Calculated properties

MoNbCo6 in P4/mmm by SevenNet-l3i5 (machine-learned potential) => V/N 11.9 Å³ per atom